Simulation summary

compound & symmetry & case & method & remark & result \\
\hline
L21 Co$_{2}$FeSi & - & Cu$_{\mathrm{Co}}$, substituted fraction x = 1/16 & PBEsol & - & density of electronic states g(E) within roughly 0.4 eV on either side of the Fermi level 1.040 states/eV per atom; spin polarisation in the vicinity of the Fermi level -64.21 %; net magnetic moment of the simulation cell (spin only) 40.66 μ_B; largest on-site spin moment 2.730 μ_B \\
monoclinic Ti$_{2}$Pt$_{2}$S$_{3}$Se$_{5}$ & Pm, #6 & P$_{\mathrm{S}}$ (site 3 of 3), substituted fraction x = 1/6 & LDA & - & density of electronic states g(E) within roughly 0.4 eV on either side of the Fermi level 0.342 states/eV per atom \\
trigonal Ru$_{7}$Co$_{5}$ intermetallic & P3m1, #156 & Fe$_{\mathrm{Ru}}$ (site 5 of 7), dopant: Fe, 4.76% & optPBE-vdW & not the ground state & density of electronic states g(E) within roughly 0.4 eV on either side of the Fermi level 1.150 states/eV per atom; spin polarisation in the vicinity of the Fermi level -10.96 %; net magnetic moment of the simulation cell (spin only) 20.18 μ_B; largest on-site spin moment 1.784 μ_B \\
Sn3Ge7C2 & Cm & Sb substituting for Sn (site 1 of 3), 1 in 9 & r²SCAN & - & density of electronic states g(E) within roughly 0.4 eV on either side of the Fermi level 0.160 states/eV per atom \\
tetragonal Y$_{3}$Fe$_{2}$B$_{2}$N$_{3}$ & I4/mmm, #139 & neutral V$_{\mathrm{Fe}}$, 50-atom host supercell & PBEsol & - & density of electronic states g(E) within roughly 0.4 eV on either side of the Fermi level 0.316 states/eV per atom; spin polarisation in the vicinity of the Fermi level -16.19 %; net magnetic moment of the simulation cell (spin only) 8.676 μ_B; largest on-site spin moment 1.315 μ_B \\
tetragonal Si$_{6}$C$_{5}$Ge & P$\bar{4}$m2, #115 & - & rSCAN & doubtful: the cell's symmetry or starting geometry may have kept it from a lower structure & density of electronic states g(E) within roughly 0.4 eV on either side of the Fermi level 0.111 states/eV per atom \\
monoclinic PdAu$_{3}$Cu$_{3}$Sn$_{5}$ intermetallic & Cm, #8 & neutral V$_{\mathrm{Cu}}$ (next to 1 Au, 1 Cu, 1 Pd and 5 Sn), 36-atom host supercell & PBEsol & - & density of electronic states g(E) within roughly 0.4 eV on either side of the Fermi level 0.395 states/eV per atom \\
hexagonal titanium molybdenum nitride TiMo$_{7}$N$_{8}$ & P$\bar{6}$m2, #187 & Sb$_{\mathrm{Mo}}$ (site 3 of 4), dopant: Sb, 14.3% & SCAN+rVV10 & - & density of electronic states g(E) within roughly 0.4 eV on either side of the Fermi level 0.334 states/eV per atom \\
CoNi7 & Fm-3m & Pd substituting for Ni (next to 12 Ni), 1 in 28 & LDA & - & density of electronic states g(E) within roughly 0.4 eV on either side of the Fermi level 1.420 states/eV per atom; spin polarisation in the vicinity of the Fermi level -64.62 %; net magnetic moment of the simulation cell (spin only) 24.02 μ_B; largest on-site spin moment 1.699 μ_B \\
tetragonal Pd$_{2}$Au$_{16}$In$_{9}$ intermetallic & I4mm, #107 & small pair separation & BEEF-vdW & - & density of electronic states g(E) within roughly 0.4 eV on either side of the Fermi level 0.326 states/eV per atom \\
tetragonal cobalt palladium sulfide Co$_{8}$PdS$_{8}$ & I4/mmm, #139 & Ni$_{\mathrm{Co}}$, substituted fraction x = 1/16 & r²SCAN & - & density of electronic states g(E) within roughly 0.4 eV on either side of the Fermi level 0.506 states/eV per atom \\
trigonal Hf$_{2}$TiS$_{2}$Se$_{4}$ & P$\bar{3}$m1, #164 & neutral Ti$_{\mathrm{Hf}}$, 36-atom host supercell & optB88-vdW & doubtful: the average over energy may be far from the value at the Fermi level itself, and can even change the other way & density of electronic states g(E) within roughly 0.4 eV on either side of the Fermi level 0.313 states/eV per atom \\
monoclinic silver tin antimonide Ag$_{2}$SnSb & P2$_{1}$/m, #11 & neutral H$_{\mathrm{i}}$, 32-atom host supercell & LDA & - & density of electronic states g(E) within roughly 0.4 eV on either side of the Fermi level 0.362 states/eV per atom \\
triclinic In$_{3}$AsSb$_{2}$ & P1, #1 & neutral Sb$_{\mathrm{In}}$ (next to 3 As, 2 In and 1 Sb), 36-atom host supercell & HSE06 & - & density of electronic states g(E) within roughly 0.4 eV on either side of the Fermi level 0.357 states/eV per atom \\
PdZn8 & I4/mmm & Li substituting for Zn (next to 2 Pd and 10 Zn), 1 in 24 & r2SCAN+D3(BJ)-ATM & - & density of electronic states g(E) within roughly 0.4 eV on either side of the Fermi level 0.227 states/eV per atom \\
monoclinic Ta$_{5}$Mo intermetallic & C2/m, #12 & - & r2SCAN+D3(BJ)-ATM & - & density of electronic states g(E) within roughly 0.4 eV on either side of the Fermi level 1.047 states/eV per atom \\
monoclinic barium platinum arsenide Ba$_{2}$Pt$_{8}$As & Cm, #8 & K$_{\mathrm{Ba}}$, substituted fraction x = 1/6 & HSE06 & - & density of electronic states g(E) within roughly 0.4 eV on either side of the Fermi level 0.359 states/eV per atom \\
orthorhombic SrMgInAl$_{2}$ intermetallic & Imm2, #44 & - & rev-vdW-DF2 & - & density of electronic states g(E) within roughly 0.4 eV on either side of the Fermi level 0.283 states/eV per atom \\
Ba2Mg4GaSn3 & P-4m2 & neutral Mg vacancy (site 2 of 3), 30-atom cell & r2SCAN+SOC & - & density of electronic states g(E) within roughly 0.4 eV on either side of the Fermi level 0.431 states/eV per atom \\
monoclinic Ti$_{7}$CN$_{6}$ & C2/m, #12 & neutral V$_{\mathrm{N}}$ (site 1 of 3), 42-atom host supercell & HISS & - & density of electronic states g(E) within roughly 0.4 eV on either side of the Fermi level 0.303 states/eV per atom \\
hexagonal barium silver gold arsenide Ba$_{2}$AgAuAs$_{2}$ & P$\bar{6}$m2, #187 & neutral V$_{\mathrm{Ba}}$, 24-atom host supercell & HSE06 & - & density of electronic states g(E) within roughly 0.4 eV on either side of the Fermi level 0.254 states/eV per atom \\
Cu3AsSe4 & P-43m & Si substituting for As, 1 in 8 & EV93 & - & density of electronic states g(E) within roughly 0.4 eV on either side of the Fermi level 0.460 states/eV per atom \\
tetragonal Y$_{2}$Co$_{4}$Si$_{3}$P & P4mm, #99 & neutral H$_{\mathrm{i}}$, 40-atom host supercell & PBEsol & - & density of electronic states g(E) within roughly 0.4 eV on either side of the Fermi level 0.613 states/eV per atom; net magnetic moment of the simulation cell (spin only) 2.861 μ_B; largest on-site spin moment 0.390 μ_B \\
tetragonal tantalum titanium carbide TaTi$_{4}$C$_{5}$ & I4/m, #87 & F$_{\mathrm{C}}$ (next to 2 Ta and 4 Ti), substituted fraction x = 1/15 & r²SCAN & - & density of electronic states g(E) within roughly 0.4 eV on either side of the Fermi level 0.242 states/eV per atom \\